First-principles data

r2SCAN+rVV10 with HSE06 band edges run on Pca21 HfO2(100) on P2/c ScTaO4(010) finished: ΔEv (film relative to the substrate) = 0.13 eV, ΔEc (film relative to the substrate) = 0.38 eV
r2SCAN+rVV10 with HSE06 band edges run on P63mc CdS(10-10) on P3121 Te(10-10) finished: ΔEv (film relative to the substrate) = -1.32 eV, ΔEc (film relative to the substrate) = 0.46 eV; vs measured: Te on CdS: Schottky barrier for electrons 1.1 eV (evaporated film, blocking contact)
r2SCAN+rVV10 with HSE06 band edges run on PdS(101)/cubic ZrO2(110) heterojunction finished: ΔEv (film relative to the substrate) = 0.79 eV, ΔEc (film relative to the substrate) = -3.32 eV
r2SCAN+rVV10 with HSE06 band edges run on HfSiO4(100)/MoSe2(0001) heterojunction finished: ΔEv (film relative to the substrate) = -3.66 eV, ΔEc (film relative to the substrate) = 2.23 eV
r2SCAN+rVV10 with dielectric-dependent hybrid r2SCAN band edges run on CdZnTe2(112) [zincblende (110)]/AgAlTe2(110) heterojunction, lattice match 2 (remark: not checked against measurements) finished: ΔEv (film relative to the substrate) = 0.03 eV, ΔEc (film relative to the substrate) = -0.45 eV
r2SCAN+rVV10 with HSE06 band edges run on CaMnO3(001)/AlP(110) heterojunction finished: ΔEv (film relative to the substrate) = -1.62 eV, ΔEc (film relative to the substrate) = -1.98 eV
r2SCAN+rVV10 with HSE06 band edges run on CaTe(100)/CaF2(111) heterojunction finished: ΔEv (film relative to the substrate) = 5.76 eV, ΔEc (film relative to the substrate) = -1.71 eV
r2SCAN+rVV10 with HSE06 band edges run on ZnO(10-10)/RbNdO2(0001) heterojunction (remark: 4f levels left out) finished: ΔEv (film relative to the substrate) = -1.74 eV, ΔEc (film relative to the substrate) = -4.01 eV
r2SCAN+rVV10 with HSE06 band edges run on rhombohedral GeTe(11-20)/ZrSiO4(100) heterojunction finished: ΔEv (film relative to the substrate) = 4.39 eV, ΔEc (film relative to the substrate) = -1.39 eV
r2SCAN+rVV10 with HSE06 band edges run on LaNbO4(110)/Ba2OTe(001) heterojunction finished: ΔEv (film relative to the substrate) = -2.23 eV, ΔEc (film relative to the substrate) = 0.62 eV
r2SCAN+rVV10 with HSE06 band edges run on I-42d AgInS2(110) on I-42d ZnSnP2(110) (remark: not checked against measurements) finished: ΔEv (film relative to the substrate) = -0.51 eV, ΔEc (film relative to the substrate) = -0.78 eV
r2SCAN+rVV10 run on InGaSb2(001) [zincblende (100)]/InAs(100) heterojunction, lattice match 3 (remark: not checked against measurements) finished: ΔEv (film relative to the substrate) = 0.65 eV, ΔEc (film relative to the substrate) = 0.48 eV
r2SCAN+rVV10 with HSE06 band edges run on HfSiO4(100)/Y2SiO5(10-1) heterojunction finished: ΔEv (film relative to the substrate) = -0.22 eV, ΔEc (film relative to the substrate) = 0.51 eV
r2SCAN+rVV10 with HSE06 band edges run on Ba3P2O8(0001)/La2O2Se(0001) heterojunction finished: ΔEv (film relative to the substrate) = -2.25 eV, ΔEc (film relative to the substrate) = 1.55 eV
HSE06 run on BeTe(110)/AlGaAs2(112) [zincblende (110)] heterojunction, lattice match 4 (remark: this method missed its lab check) finished: ΔEv (film relative to the substrate) = -0.01 eV, ΔEc (film relative to the substrate) = 0.60 eV
r2SCAN+rVV10 with HSE06 band edges run on I4/mmm Ca4Bi2O(001) on P21/c HfO2(11-1) finished: ΔEv (film relative to the substrate) = 4.77 eV, ΔEc (film relative to the substrate) = 0.03 eV